Calculated properties

We ran optB88-vdW//rev-vdW-DF2 on (CH3)3CNH2 on ethylbenzene-modified Mo(110) (1.7 ethylbenzene molecules nm⁻²) (1.75 nm² cell, PhEt: ethylbenzene) (remark: the same calculation in rev-vdW-DF2 missed its lab check on clean surfaces; the search may have missed a lower arrangement of the layer; the clean surface's cell may differ in width) and found that its change in adsorption energy from the clean surface (positive if weaker) is 0.11 eV.

When randomly distributed substitutional Mg on Ru sites in Al1 Ru1 [Pm-3m] (6.1 per 100 lattice sites, or 12% of the Ru sites) is calculated with PBEsol, the root-mean-square displacement of the atoms from their lattice sites is 0.12 Å and the largest principal strain against the perfect crystal at equal volume (in any cell, uncertain by up to 2 points) is 0.4 %.

We ran r²SCAN+rVV10 on the band of the antisymmetric Si-C stretch of CH3 bonded to Si (mixed with the rock of CH3 bonded to Si; 2 modes per cell) at the reacting site after the step O-H* + SiMe3Cl → O-SiMe3* + HCl on hydroxylated m-HfO2(-111) with 2.3 terminal and 2.3 bridging OH groups per nm² (1.3 nm² cell) (remark: the product may have lower forms) and found that its mean length of the stretching bonds is 1.870 Å, its Cartesian force constant between the bond's two atoms (along the bond) is 14.6 eV/Å² and its share of the named motion in the band is 52 %.

When a free-standing 0.87 nm thick (110) film of Ru2Al3 [I4/mmm] (4 atomic layers) is calculated with PBEsol on rescaled r²SCAN geometries, the density of states at the Fermi level is 0.455 states/(eV atom).

When Ar in an interstitial position in FeSi-type RuSi is calculated with r²SCAN with HSE06 band edges (remark: an unsure finite-size correction; a lower state may be missing; spin-orbit coupling matters here, and is left out; the carriers may be the host's own; a level near a band edge may be too shallow; may be too deep; a charge may not be stable; only probably shallow; this method missed its lab check), the transition level above valence band (+1/0) is 0.59 eV and the transition level below conduction band (+1/0) is 0.15 eV.

When a Cd vacancy paired with F at the Te position in zinc-blende CdTe [F-43m] (charge +1, atom: Cd with 1 F at 2.20 Å and 3 Te at 2.80 to 2.92 Å, 2.2 Å from the defect) is calculated with r²SCAN ΔSCF (remark: such values missed their lab check, which had only other elements), the core-level Cd 3d binding-energy shift (relative to the perfect crystal) is 0.24 eV, the initial-state part of the Cd 3d shift (relative to the perfect crystal) is 0.01 eV and the final-state (screening) part of the Cd 3d shift (relative to the perfect crystal) is 0.23 eV.

When GaP (F-43m) with a substitutional tellurium concentration of 1.5×10²¹ cm⁻³ (6.25% of the phosphorus sublattice) (periodic array of neutral dopants, at the undoped r2SCAN lattice, no spin-orbit coupling) is calculated with LAK on r²SCAN geometries (remark: the same calculation in HSE06 missed its lab check; the sampled k-points may miss some valleys), the Fermi level above the valence band edge is 2.505 eV, the optical effective mass of the electrons is 0.426 m_e and the unscreened plasma energy is 2.24 eV.

When the reaction in which HOCl in water oxidizes the silicon–germanium bond of the SiGe model cluster SiH2(GeH3)-GeH3 (3 further explicit waters, etchant at 1 mol/L, one-step oxidation) is calculated with r²SCAN-D4/SMD//B3LYP-D4 (remark: this method missed its lab check; only the oxidant's O transfer was searched, and its Cl transfer may be much faster; ωB97M-V's barriers for Ge and SiGe are far above those from measured etch rates), the Gibbs energy barrier at 25 °C (largest rise from the reactants or any minimum reached first) is 68.0 kJ/mol and the log10 of the Eyring rate per bond in s⁻¹ (25 °C, 1 mol/L of etchant) is 0.9.